With PET-OMat-S (machine-learned potential), we obtain for Co1 Fe2 Rh6 Ti3 in C2/m, monoclinic a shear modulus (Hill average) of 84.95 GPa, a Young's modulus (Hill average) of 214.9 GPa, a highest zone-centre vibration of the computed cell of 252.5 cm⁻¹, an energy of mixing from TiRh2Co and TiRh2Fe in the P4/mmm structure of 1.984 meV/atom, a Poisson's ratio (Hill average) of 0.265 and a longitudinal speed of sound in a polycrystal of 5.314 km/s.

Calculations on Cd4 Hg2 Se5 Te1 in Cm, monoclinic with PET-MAD-S 1.6 (machine-learned potential) yield a shear modulus (Hill average) of 13.09 GPa, a Young's modulus (Hill average) of 35.82 GPa, a highest zone-centre vibration of the computed cell of 182.7 cm⁻¹, a Poisson's ratio (Hill average) of 0.368, a longitudinal speed of sound in a polycrystal of 3.151 km/s and a transverse speed of sound in a polycrystal of 1.440 km/s.

With PET-OMat-S (machine-learned potential), we obtain for Ni2 Pt1 Rh5 in Cm, monoclinic a shear modulus (Hill average) of 111.4 GPa, a Young's modulus (Hill average) of 286.8 GPa, a highest zone-centre vibration of the computed cell of 246.0 cm⁻¹, a Poisson's ratio (Hill average) of 0.287, a longitudinal speed of sound in a polycrystal of 5.427 km/s and a transverse speed of sound in a polycrystal of 2.968 km/s.

With MACE-MPA-0 (machine-learned potential), we obtain for Cu5Ag4 in I4/mmm a shear modulus (Hill average) of 34.69 GPa, a Young's modulus (Hill average) of 93.64 GPa, an elastic constant C11 of 163.8 GPa, an elastic constant C12 of 57.84 GPa, an elastic constant C13 of 90.23 GPa and an elastic constant C33 of 130.8 GPa.

With SevenNet-0 (machine-learned potential), we obtain for KIrF6 in R-3m a shear modulus (Hill average) of 3.44 GPa, a Young's modulus (Hill average) of 9.64 GPa, an elastic constant C11 of 19.39 GPa, an elastic constant C12 of 16.23 GPa, an elastic constant C13 of 10.81 GPa and an elastic constant C33 of 36.40 GPa.

With PET-OMat-S (machine-learned potential), we obtain for GaAlNP in P3m1 a shear modulus (Hill average) of 52.00 GPa, a Young's modulus (Hill average) of 132.7 GPa, an elastic constant C11 of 164.6 GPa, an elastic constant C12 of 54.71 GPa, an elastic constant C13 of 55.78 GPa and an elastic constant C33 of 238.7 GPa.

With GGA-PBEsol, we obtain for Cd1 Hg2 S1 Te2 in Cmc2₁, orthorhombic a shear modulus (Hill average) of 14.24 GPa, a Young's modulus (Hill average) of 38.78 GPa, a Poisson's ratio (Hill average) of 0.361, a longitudinal speed of sound in a polycrystal of 3.028 km/s, a transverse speed of sound in a polycrystal of 1.410 km/s and an elastic Debye temperature of 150.6 K.

Calculations on Sn4SeSTe2 in Pm with PET-MAD-S 1.6 (machine-learned potential) yield a shear modulus (Hill average) of 11.88 GPa, a Young's modulus (Hill average) of 30.12 GPa, a highest zone-centre vibration of the computed cell of 254.7 cm⁻¹, an energy of mixing from Sn2STe and Sn2SeTe in the Pmc21 structure of 0.864 meV/atom, a Poisson's ratio (Hill average) of 0.268 and a longitudinal speed of sound in a polycrystal of 2.559 km/s.

With MACE-MPA-0 (machine-learned potential), we obtain for MgPrPtIn3 in Pmma a shear modulus (Hill average) of 28.45 GPa, a Young's modulus (Hill average) of 74.95 GPa, a highest zone-centre vibration of the computed cell of 319.5 cm⁻¹, a Poisson's ratio (Hill average) of 0.318, a longitudinal speed of sound in a polycrystal of 3.576 km/s and a transverse speed of sound in a polycrystal of 1.849 km/s.

Calculations on Ca4 Li1 Na3 Sn4 Tl4 in P4̄3m, cubic with GGA-PBEsol yield a shear modulus (Hill average) of 23.19 GPa, a Young's modulus (Hill average) of 56.01 GPa, a highest zone-centre vibration of the computed cell of 251.8 cm⁻¹, a Poisson's ratio (Hill average) of 0.207, a longitudinal speed of sound in a polycrystal of 3.231 km/s and a transverse speed of sound in a polycrystal of 1.963 km/s.

With PET-OMat-S (machine-learned potential), we obtain for CuAg3TiTe4 in I222 a shear modulus (Hill average) of 14.33 GPa, a Young's modulus (Hill average) of 38.32 GPa, a highest zone-centre vibration of the computed cell of 244.4 cm⁻¹, an energy of mixing from Cu4TiTe4 and Ag4TiTe4 in the I-42m structure of -10.46 meV/atom, a Poisson's ratio (Hill average) of 0.337 and a longitudinal speed of sound in a polycrystal of 3.088 km/s.

With PET-OMat-S (machine-learned potential), we obtain for Fe1 Mo2 Ta3 in P4/mmm, tetragonal a shear modulus (Hill average) of 69.84 GPa, a Young's modulus (Hill average) of 189.1 GPa, an elastic constant C11 of 337.1 GPa, an elastic constant C12 of 156.6 GPa, an elastic constant C13 of 146.5 GPa and an elastic constant C33 of 368.7 GPa.

Calculations on Hf3 O8 Ti1 in Immm, orthorhombic with GGA-PBEsol yield a shear modulus (Hill average) of 102.7 GPa, a Young's modulus (Hill average) of 266.7 GPa, an energy of mixing from TiO2 and HfO2 in the P42/mnm structure of 19.21 meV/atom, a Poisson's ratio (Hill average) of 0.299, a longitudinal speed of sound in a polycrystal of 6.590 km/s and a transverse speed of sound in a polycrystal of 3.528 km/s.

With PET-OMAD-S (machine-learned potential), we obtain for Cu10AlZn3Ga2 in Amm2 a shear modulus (Hill average) of 51.26 GPa, a Young's modulus (Hill average) of 135.7 GPa, a highest zone-centre vibration of the computed cell of 312.9 cm⁻¹, a Poisson's ratio (Hill average) of 0.324, a longitudinal speed of sound in a polycrystal of 4.821 km/s and a transverse speed of sound in a polycrystal of 2.461 km/s.

With PET-OMat-S (machine-learned potential), we obtain for TiCo2Al2 in I4mm a shear modulus (Hill average) of 79.56 GPa, a Young's modulus (Hill average) of 202.7 GPa, an elastic constant C11 of 240.6 GPa, an elastic constant C12 of 91.47 GPa, an elastic constant C13 of 120.2 GPa and an elastic constant C33 of 198.9 GPa.

Calculations on AlNbO4 in P2/c with GGA-PBEsol yield a shear modulus (Hill average) of 90.66 GPa, a Young's modulus (Hill average) of 237.7 GPa, a Poisson's ratio (Hill average) of 0.311, a longitudinal speed of sound in a polycrystal of 8.063 km/s and a transverse speed of sound in a polycrystal of 4.224 km/s.